Calculations on a surface Hf atom (bonded to 3 O and 4 F, and to N of the adsorbate; 2.2 Å below the adsorbate-free surface's top heavy atom) beside intact adsorbed N2H4 on fluorinated monoclinic HfO2(-111), with 18.3 F per nm² (coverage 0.76 per nm²) with r2SCAN ΔSCF on r2SCAN+rVV10 geometries (remark: its lab check passed, but had no case like this; the surface is metastable, as it has a lower form; a bond of the surface opens; less sure for a transition metal in a compound) yield a XPS chemical shift of Hf 4f7/2 from the substrate component of 0.88 eV, a Hf 4f7/2 BE shift from the substrate line (initial-state part only) of 0.65 eV and a final-state (screening) contribution to the Hf 4f7/2 binding energy shift from the substrate line of 0.23 eV.